Simulation summary

Task: estimate the HSEsol result for Cd3Be2STe4 (space group Imm2).
Answer: calculated VBM–CBM gap 1.7 eV

Q: What does DFT-LDA give for Bi3SbS4Br4 (space group P1) (+2.4% biaxial strain in (100), no Poisson relaxation)?
A: The calculated VBM–CBM gap is 1.2 eV.

Task: estimate the SCAN result for Ta2GeB (space group P63/mmc).
Answer: calculated VBM–CBM gap 0.0 eV

Task: estimate the LDA (VWN) result for Ti2CuRu (space group Fm-3m) (fixed RuCuAl2 cell).
Answer: calculated VBM–CBM gap 0.0 eV

Q: What does WC give for Cd4CsP3 (space group P4/mmm)?
A: The calculated VBM–CBM gap is 0.4 eV.

Task: estimate the HSE06 hybrid DFT result for PdK2S2 (space group Immm).
Answer: calculated VBM–CBM gap 2.3 eV

Q: What does LAK give for PbGe (space group Cm) (at p = 3 GPa)?
A: The calculated VBM–CBM gap is 0.0 eV.

Q: What does PBEsol+SOC give for OsCsF6 (space group R-3) (under uniaxial strain of -3% in the [1-100] direction)?
A: The calculated VBM–CBM gap is 0.9 eV.